With G0W0 with the Bethe-Salpeter equation (from r2SCAN), we obtain for tetragonal magnesium metaborate (MgB2O4) in I-4 a lowest G₀W₀-BSE excitation energy at Q = 0 of 9.84 eV and a calculated exciton binding energy included in the optical gap of 0.66 eV.

With G0W0 with the Bethe-Salpeter equation (from r2SCAN), we obtain for triclinic Cs5GeO3(NH)(NH2) in P1 a lowest G₀W₀-BSE excitation energy at Q = 0 of 3.69 eV and a calculated exciton binding energy included in the optical gap of 0.68 eV.